Computed values

According to PET-OMat-S (machine-learned potential), Pb3Sn3S4Se2 in P3m1, #156 (remark: without LO-TO splitting) has a highest optical phonon frequency at Γ of 220 cm⁻¹.
According to DD-RSH-CAM, ordered Mg0.25Cd0.75S in R3m, #160 has a computed minimum direct band gap of 3.231 eV.
At the TPSS level, RbH2PO3S in Cm, #8 (remark: doubtful) shows a mh* (harmonic average over directions) of 6.407 mₑ.
According to optPBE-vdW, SrCu2 in Fd-3m, #227 has a mean density of states in a window of roughly ±0.2 eV centred on EF of 0.612 states/eV per atom.
According to r2SCAN, BaPdSiGe2 in I4mm, #107 ((100)-plane biaxial strain: +2%) has a lowest Γ-point phonon frequency excluding acoustic modes (imaginary reported as negative) of 98.75 cm⁻¹.
According to PBEsol, Ca2AuO2Br in R-3m, #166 ((0001)-plane biaxial strain: -3%) has an E(ε) − E(0) of 14.25 meV atom⁻¹ and a mean in-plane normal stress in the tension-positive convention of -4.046 GPa.
According to CAM-B3LYP, KInO2 in R-3m has a computed minimum direct band gap of 6.862 eV.
At the r2SCAN level, ordered Sc0.5Al0.5N in P3m1, #156 (under 10 GPa) shows a volume change of -9.648 %.
At the PET-OMat-S (machine-learned potential) level, CrW2 in C2/m, #12 shows an E_form of 0.07 eV/atom.
At the rVV10 level, SrCdAsI in R-3m, #166 (under biaxial strain of +2% in the (0001) plane, other dimensions fixed) shows an E(ε) − E(0) of 5.901 meV atom⁻¹ and a mean in-plane normal stress in the tension-positive convention of 1.352 GPa.
At the HSE06 level, ZrTi2N in C2/m, #12 shows a computed band-gap energy of 0.00 eV.
According to PET-MAD-S 1.6 (machine-learned potential), B3PAsSb in P3m1, #156 ((0001)-plane biaxial strain: -1.5%) (remark: without LO-TO splitting) has a highest optical phonon frequency at Γ of 808 cm⁻¹.
According to mBJ, Sr2HgO3 in R-3m, #166 has a computed minimum direct band gap of 3.692 eV.
At the HSE06 level, Ba2Mg2Al in C2/m, #12 shows an atomic volume of 35.7 Å3/atom.
According to PET-MAD-S 1.6 (machine-learned potential), Ga3B2As4Sb in R3m, #160 has an elastic tensor component C44 of 44.45 GPa, a Hill-averaged Poisson ratio of 0.241, a theoretical Vickers hardness (Hv, empirical model) of 7.399 GPa, a longitudinal sound velocity vl (polycrystalline) of 5.148 km/s, a polycrystalline transverse sound velocity of 3.009 km/s and a θD from the mean sound velocity of 365.9 K.
At the TPSS level, YNbO4 in C2/m (remark: doubtful: it includes the strain energy of another functional's geometry) shows an E_form of -3.02 eV/atom.